Calculated properties

r2SCAN predicts that Cs3RbAu2As2 [Pm] has an average electron effective mass of 0.43 m_0.

PBEsol gives HgLiRbSe₂ [I4̄m2] an average electron effective mass of 0.11 m_0.

r2SCAN gives SeSr₄Te₃ [Cmmm] (remark: doubtful) an average electron effective mass of 0.36 m_0.

r2SCAN gives CuInSiTe₄ [I4̄] (remark: doubtful) an average electron effective mass of 0.26 m_0.

WC gives Al4AsSb3 [P3m1] (remark: doubtful: the gap is so narrow that the bands may be inverted) an average electron effective mass of 0.10 m_0.

PBEsol gives Ba2Mg4P2SbAs [I4mm] an average electron effective mass of 0.31 m_0.

r2SCAN predicts that CsORb₅Te₂ [Cm] has an average electron effective mass of 0.31 m_0.

SG4 predicts that Na₃SSe₃Ta [R3m] has an average electron effective mass of 2.26 m_0.

vdW-DF-cx gives AlLiPdZr [F4̄3m] an average electron effective mass of 0.92 m_0.

r2SCAN gives AgCsPo [P4/nmm] an average electron effective mass of 0.13 m_0.

PBEsol predicts that BeO₂Rb₂ [Ibam] has an average electron effective mass of 0.43 m_0.

r²SCAN+D3(BJ) predicts that AcNaSeTe [R3m] has an average electron effective mass of 0.50 m_0.

PBEsol predicts that MgN₂Sn [I4̄2d] has an average electron effective mass of 0.13 m_0.

r²SCAN+SOC gives C₂CsCu [P4/mmm] an average electron effective mass of 0.44 m_0.

WC gives Ca₂I₆Sr [P6̄2m] an average electron effective mass of 0.53 m_0.

PBEsol predicts that Al₂Cu₃O₆Y [C2/m] has an average electron effective mass of 0.65 m_0.